With vdW-DF-C09, we obtain for Nb3MoS8 (Pmm2, orthorhombic) (uniaxial [001] strain of -1%) a volume per atom of 18.4 Å3/atom.